Ti on the Si site complexed with a missing N atom in β-silicon nitride (N site surrounded by 3 Si atoms averaging 1.73 Å away, m_tot(q = +1) = 0 μB, m_tot(q = 0) = 1 μB) was studied in HSE06 (remark: such values missed their lab check), where its relaxation energy (charge +1, from the geometry of charge 0) equals 0.79 eV, its Huang Rhys factor (charge +1, from the geometry of charge 0) equals 14, its effective phonon energy (charge +1, along the +1/0 configuration coordinate) equals 48 meV, its relaxation energy (charge 0, from the geometry of charge +1) equals 0.79 eV, its Huang Rhys factor (charge 0, from the geometry of charge +1) equals 13 and its effective phonon energy (charge 0, along the +1/0 configuration coordinate) equals 49 meV.
Within HSE06 on r2SCAN geometries, an O atom (bonded to 2 Ga and 2 Zn; 3.15 Å from the defect) at an O vacancy (charge 0; the missing O was bonded to 2 Ga and 1 Zn; nearest metals Zn at 1.5 Å, Ga at 1.9 Å, Ga at 2.4 Å, Zn at 3.2 Å and Zn at 3.4 Å) in amorphous Ga-Zn mixed oxide with a molar Ga-to-Zn ratio of 1:2 (remark: such values missed their lab check; a learned potential made the glass) is found to have a quadrupole coupling C_Q of ¹⁷O of 2.40 MHz.
A Cl atom (bonded to Zr; one of 2 alike) of intact adsorbed ZrCl4 on GaAs(110) (clean surface) (surface coverage 0.74 nm⁻²) was studied in HSE06 ΔSCF on r2SCAN+rVV10 geometries (remark: its lab check passed, but had no case like this), where its core-level Cl 2p3/2 binding energy (from the vacuum level of the adsorbate-free surface, calibrated to one measured line) equals 203.69 eV.
Within HSE06 ΔSCF on r2SCAN+rVV10 geometries, a Si atom (in SiH3; bonded to 3 H, and to O of the surface) of the adsorbed product of the step O-H* + SiH3(NiPr2) → O-SiH3* + HNiPr2 on amorphous Al₂O₃ bearing 7.2 OH groups per square nanometer (surface coverage 0.90 nm⁻²) (remark: not checked against measurements; one small patch, and a learned potential made the glass; the surface is metastable, as it has a lower form; the product may have lower forms) is found to have a core-level Si 2p3/2 binding-energy shift (relative to Si bonded to 3 H and N in gaseous SiH3(NiPr2)) of -0.35 eV.
An O atom (in C3H10NOSn; bonded to H and Sn, and to Zn of the surface) of the adsorbed product of the step O-SnMe(NMe2)2* + H2O → O-SnMe(NMe2)(OH)* + HNMe2 (earlier: SnMe(NMe2)3 binds at O-H and loses NMe2 as HNMe2) on hydroxyl-covered wurtzite-type ZnO(0001) bearing 5.6 bridge-bonded OH groups per square nanometer (surface coverage 0.92 nm⁻²) was studied in r2SCAN+rVV10 (remark: the slab has an unscreened polarization field; the product may have lower forms), where its bond length O-H equals 0.97 Å, its bond length O-Sn equals 2.12 Å, its bond length O-Zn (to the surface) equals 2.05 Å and its height above the adsorbate-free surface's top heavy atom equals 0.6 Å.
Within transition-state theory on PBEsol with r2SCAN+rVV10's prefactor, a single Nb adatom on Cu(110) (remark: the same calculation in r2SCAN+rVV10 missed its lab check on barriers; the adatom is metastable, as it's lower once it enters or rearranges the surface; functionals disagree on its spin; the prefactor is assumed, and may be tenfold off; only a scale, as the barrier is under 3 kT) is found to have a rate per path of exchange with a surface atom (250 °C) of 1.1e+11 s⁻¹ and a rate per path of exchange with a surface atom (400 °C) of 2.1e+11 s⁻¹.
Within HSE06, Sr on Al's site in wurtzite AlN in P63mc (charge 0, spin 1/2, about Cs symmetry, nucleus: N with 4 Al at 1.85 to 1.90 Å, 2.73 Å from the atom with the most spin, mean of 2 alike) is found to have a net p spin on the atom (in its PAW sphere) of 0.040 electrons.
Within HSE06-D3(BJ)//r2SCAN+rVV10, the etch step *Ga + *NH2 + HBr(g) → *Ga-Br + NH3(g) (HBr turning NH2 into NH3) on GaN(0001) (0.75 ML NH₂ + 0.25 ML NH₃, occupying all Ga top sites) (surface area of 1.05 nm² per cell) (remark: not checked against measurements; a higher saddle may lie on the way; the polar slab has an unscreened field; the saddle covers only a later part of the step; the saddle may be that of another motion) is found to have an activation barrier (from the start of the path) of 1.19 eV and a transition-state energy (relative to the separated reactants) of 0.04 eV.
gaseous SiEtF3 (name: ethyltrifluorosilane) was studied in binary-encounter-Bethe (BEB) theory on G0W0 levels//ωB97X-D3(BJ) (remark: this method missed its lab check), where its peak total electron-impact ionization cross section equals 11.0 Å².
the surface dissociation step SiHCl₃* + * → SiCl₃* + H* on Si/Ti-terminated Ti₅Si₃(0001) was studied in RPBE//rev-vdW-DF2 (remark: the program warned about an electronic state; it probably has a faster way to split), where its activation barrier from the adsorbed reactant equals 0.35 eV and its energy of the transition state relative to the gas-phase reactant equals -1.06 eV.
adsorbed atomic W on Si-terminated tetragonal-phase WSi₂(112) precovered with 14.5 × 10¹⁴ Si atoms/cm² (in-plane cell area 1.24 nm²) was studied in optB88-vdW//rev-vdW-DF2 (remark: the same calculation in rev-vdW-DF2 missed its lab check on clean surfaces; an adsorbed state may be short-lived; the search may have missed a lower arrangement of the layer), where its formation energy (against W(s)) equals 0.88 eV and its change in adsorption energy from the clean surface (positive if weaker) equals -0.56 eV.
Within r²SCAN, a Zn atom (bonded to 5 O; to 4 O without the defect; 2.64 Å from the defect) at interstitial H (charge -1; as a hydroxyl; nearest metals Ga at 2.5 Å, Zn at 2.6 Å, Zn at 2.6 Å, Zn at 2.9 Å and Ga at 2.9 Å) in amorphous In-Ga-Zn oxide (In:Ga:Zn = 1:1:4) (remark: such values missed their lab check; a learned potential made the glass; it may ionize in a larger cell; metals trap two of the electrons, and in HSE06 such forms are almost never as stable as charge +1; the sign means little, as η is near 1) is found to have a quadrupole coupling C_Q of ⁶⁷Zn of 19.2 MHz and a field-gradient asymmetry η of 0.95.
Cd on the Ga site complexed with Mg on the Ga site in gallium phosphide (charge -1, spin 1/2, about Cs symmetry, nucleus: Cd with 4 P at 2.48 to 2.52 Å, part of the defect, 2.52 Å from the atom with the most spin) was studied in DD-PBE0 on HSE06 geometries, where its net spin on the atom (in its Voronoi cell) equals 0.040 electrons.
a single tin adatom at a close-packed step of Ag(100) was studied in RPBE, where its energy at the step's foot relative to the terrace equals -0.179 eV.
Within ωB97X-D3(BJ), the WO₂(CH₃)Cl + Al(CH₃)₃ → WO₂(CH₃)₂ + Al(CH₃)₂Cl TS (ligand exchange, gas phase) (on the singlet potential energy surface) is found to have a magnitude of the imaginary frequency of 108 cm-1, a O-Al distance (additional bond between the two reactants) of 1.81 Å, a O-Al Mayer bond order (additional bond between the two reactants) of 0.79 and a total Hirshfeld charge on the first reactant's atoms of -0.17 e.
Within HSE06, O on the P site complexed with Si on the In site in indium phosphide (charge +1, spin 1/2, about Cs symmetry, nucleus: Si with 1 O at 1.62 Å and 3 P at 2.30 to 2.37 Å, part of the defect, 4.22 Å from the atom with the most spin) (remark: this charge is never the stable one; the isotropic part lacks core polarization) is found to have a principal ²⁹Si hyperfine value (smallest in size) of -11.8 MHz, a principal ²⁹Si hyperfine value (middle in size) of -11.9 MHz and a principal ²⁹Si hyperfine value (largest in size) of -18.2 MHz.
Interstitial Ag in rhombohedral perovskite lanthanum aluminate was studied in r²SCAN (remark: the spin is unsure; a lower state may be missing; the guest may have taken a host atom's site), where its unpaired electrons (charge -1) equals 0.0.
1L-Al₂Se₃ (α-In₂Se₃ type) (in a form that is polar, but stacked as AbBaC, on the polar form's lattice) was studied in PBEsol (remark: not checked against measurements), where its energy relative to the polar form equals 2.28 meV per 5-atom cell.
Within PBE0-D3(BJ)/SMD//B3LYP-D4, the Si-Si bond oxidation of SiH(OSiH₃)₂-SiH₃ (cluster model of silicon's native oxide) by H₂O₂ with HF in aqueous solution (one-step oxidation mechanism, with 3 additional explicit waters, etchant as a preformed complex at 1 M) (remark: this method missed its lab check) is found to have a Gibbs energy of the reactant complex relative to the separated reactants (25 °C) of 33.1 kJ/mol, a Gibbs energy of the transition state relative to the separated reactants (2 Si-O bonds form, Si-Si breaks, O-O breaks and 4 H transfers, 25 °C) of 95.3 kJ/mol and a Gibbs energy of the product complex relative to the separated reactants (25 °C) of -503.1 kJ/mol.
the Mn-for-Ti substitution complexed with V_O at a tetragonal BaTiO₃ 180° DW (wall plane (100)) (SrTiO₃ epitaxial constraint on a and b, wall area per complex 65 Å², charge state 0, constituents at (0.5, 0.5, 0.5) and (0.5, 0.5, 0) in the nonpolar reference structure, wall forced to stay flat as it advances) was studied in r2SCAN on r2SCAN+rVV10 geometries (remark: not checked against measurements), where its barrier for the same area of wall without the defect equals 0.337 eV.
Within rev-vdW-DF2//r2SCAN+rVV10, the reaction O-Ni(C5H5)* + H2O → O-Ni(OH)* + CpH (co-reactant's ligand exchange; following O-H* + NiCp2 → O-Ni(C5H5)* + CpH; the grafted Ni is bonded to one O of the surface) on SiO₂(101) surface (α-cristobalite) bearing 4.9 OH/nm² as single silanols (A = 1.63 nm² per surface cell) (remark: not checked against measurements) is found to have an adsorption energy before reaction (negative if bound) of -0.63 eV, a reaction energy (from the separated reactants to the separated products) of 0.95 eV, a reaction energy (from the separated reactants to the adsorbed products, before desorption) of 0.39 eV and a desorption energy of the gaseous product of 0.57 eV.
Within PBEsol ΔSCF on r2SCAN+rVV10 geometries, a surface Ta atom (bonded to H and 10 Ta; level with the adsorbate-free surface's top heavy atom) beside reacted Ru(EtCp)2 (split into C14H17Ru (on Ta) and H (on Ta)) on bare Ta(110) (coverage 0.81 per nm²) (remark: its lab check passed, but had no case like this; other products may be lower) is found to have a core-level Ta 4f7/2 binding energy (from the Fermi level, calibrated to one measured line) of 21.97 eV and a core-level Ta 4f7/2 binding-energy shift (relative to the substrate's own line) of 0.41 eV.
MoO₂Br₂ + PH₃ → MoO₂(PH₂)Br + HBr (gas-phase protonolysis) was studied in transition-state theory with Eckart tunneling on PW6B95-D3(BJ)//ωB97X-D3(BJ) (remark: the same calculation in ωB97M-V missed its lab check on rates), where its log10 of the rate constant in cm³ molecule⁻¹ s⁻¹ (100 °C, high-pressure limit) equals -29.8, its log10 of the rate constant in cm³ molecule⁻¹ s⁻¹ (200 °C, high-pressure limit) equals -26.3, its log10 of the rate constant in cm³ molecule⁻¹ s⁻¹ (300 °C, high-pressure limit) equals -24.0 and its log10 of the rate constant in cm³ molecule⁻¹ s⁻¹ (400 °C, high-pressure limit) equals -22.3.
Within PBEsol, perovskite BaTiO₃ with 1 Bi and 1 Na both substituting for Ba per 8 formula units (lowest-energy config. found, stress = 0, SG Cm, pseudocubic a ≤ b ≤ c) (remark: the same calculation in r2SCAN+rVV10 missed its lab check; functionals give different space groups; the cell is polar, so this may be a frozen ferroelectric's response) is found to have a soft-mode frequency along a of 53 cm-1, a soft-mode frequency along b of 53 cm-1, a soft-mode frequency along c of 167 cm-1, a soft-mode share of the ionic permittivity along a of 0.35, a soft-mode share of the ionic permittivity along b of 0.35 and a soft-mode share of the ionic permittivity along c of 0.32.
an interstitial H atom near the interface of SiO₂ with GaN(11̄00) (depth of 1.9 Å in amorphous SiO₂ from interface 2, 1 O neighbor(s) in charge state +1, 1 Si neighbor(s) in charge state -1) was studied in HISS (remark: one site in one model; its depth differs with its charge; the same calculation in HSE06 missed its lab check), where its transition level above valence band of GaN (+1/-1) equals 3.52 eV.
Within r²SCAN, an O atom (bonded to 3 In and 1 Ga; 2.56 Å from the defect) at an O vacancy holding one H (charge +1; as H on metal; the missing O was bonded to 4 In; nearest metals In at 2.2 Å, In at 2.2 Å, In at 2.5 Å, In at 2.6 Å and Ga at 3.6 Å) in amorphous In-Ga mixed oxide with a molar In-to-Ga ratio of 2:1 (remark: not checked against measurements; a learned potential made the glass; without the cell's charged background, about 0.2 eV higher per unit of positive charge; with the core hole its sign may differ) is found to have an initial-state O 1s binding-energy shift (relative to its element's mean in the defect-free film) of 0.46 eV and an initial-state O 1s binding-energy shift (relative to the same atom without the defect) of 0.37 eV.
Within G0W0@ωB97X-D3(BJ)//ωB97X-D3(BJ), gaseous Hf(SH)4 (name: tetrakis(sulfanyl)hafnium) (remark: not checked against measurements) is found to have a binding energy of occupied level 1 (counted from the highest, with levels of like energy grouped) of 10.1 eV, a binding energy of occupied level 2 (counted from the highest, with levels of like energy grouped) of 10.4 eV, a binding energy of occupied level 3 (counted from the highest, with levels of like energy grouped) of 10.8 eV, a binding energy of occupied level 4 (counted from the highest, with levels of like energy grouped) of 11.1 eV, a binding energy of occupied level 5 (counted from the highest, with levels of like energy grouped) of 12.1 eV and a binding energy of occupied level 6 (counted from the highest, with levels of like energy grouped) of 14.3 eV.
Within PBEsol + non-self-consistent spin-orbit coupling on rescaled r2SCAN geometries, a freestanding (101̄0) thin film (t = 2.99 nm) of Pt₂Al₃ in P3̄m1, no. 164 (25-atomic-layer slab, Al termination on both surfaces, 300 K, current ∥ [12̄10]) (remark: not checked against measurements) is found to have a ballistic conductance per width (Fermi level shifted by -0.2 eV) of 18.2 G₀/nm, a ballistic conductance per width (Fermi level shifted by -0.1 eV) of 16.7 G₀/nm, a ballistic conductance per width (Fermi level shifted by +0.1 eV) of 15.5 G₀/nm and a ballistic conductance per width (Fermi level shifted by +0.2 eV) of 14.6 G₀/nm.
C on the O site complexed with interstitial H in beta-gallium oxide (O site surrounded by 3 Ga atoms averaging 1.91 Å away, m_tot(q = 0) = 1 μB, m_tot(q = -1) = 0 μB) was studied in HISS (remark: one charge is never the lowest (negative U)), where its mass-weighted displacement ΔQ between the charge states (0/-1) equals 2.40 amu^½ Å and its largest displacement of an atom between the charge states (0/-1) equals 0.15 Å.
The band of the bend of OH bonded to Al and Zn (the lower in wavenumber of 2 such; one mode per cell) at the reacting site after the step O-AlCl2* + H2O → O-AlCl(OH)* + HCl (earlier: AlCl3 monomer binds at O-H and loses Cl as HCl) on amorphous InGaZnO4 with 6.9 OH per nm² (1.2 nm² cell) was studied in rev-vdW-DF2 (remark: not checked against measurements; one small patch, and a learned potential made the glass; the product may have lower forms), where its infrared intensity (per cell, field normal to the surface) equals 1.5 km/mol.
Within PBE0-D3(BJ)//ωB97X-D3(BJ), gaseous CoCp(CO)(py)⁻ (doublet, anion of: carbonyl(cyclopentadienyl)(pyridine)cobalt) is found to have an electronic energy of the quartet relative to the doublet of 0.21 eV.
Within HSE06 on r2SCAN geometries, an In atom (with a share of the trapped electrons; neighbours O at 2.12, 2.15, 2.18 and 2.29 Å; nearest metal Ga at 2.66 Å; 1.68 Å from the defect) at an O vacancy with one H 3.4 Å away (charge -1; as H on metal; the missing O was bonded to 3 In and 1 Zn; the metals nearest to the vacant site are Ga at 1.6 Å, In at 1.7 Å, In at 2.4 Å, Zn at 3.0 Å and In at 3.6 Å) in amorphous indium gallium zinc oxide with an atomic ratio of In:Ga:Zn = 2:1:1 (remark: such values missed their lab check, which had only other elements; a learned potential made the glass; metals trap two of the electrons, and in HSE06 such forms are almost never as stable as charge +1) is found to have a quadrupole coupling C_Q of ¹¹⁵In of -223 MHz and a field-gradient asymmetry η of 0.52.